DFT results

DFT (r2SCAN) run on underdense amorphous InGaZnO4 of density 5.24 g/cm³, Ga atom (bonded to 4 O at 1.81 to 1.90 Å), melt-quench model no. 6, without defects (remark: such values missed their lab check; a learned potential made the glass) finished: quadrupole coupling C_Q of ⁷¹Ga = -15.4 MHz, field-gradient asymmetry η = 0.16
r²SCAN+rVV10 run on Si(100)-(2×1):Cl with Cl–Si–Si–Cl dimers, surface Si atom (bonded to Cl and 3 Si; 1.9 Å below the surface's top heavy atom; one of 8 alike) finished: bond length Si-Cl = 2.06 Å, shortest bond length Si-Si = 2.35 Å, longest bond length Si-Si = 2.42 Å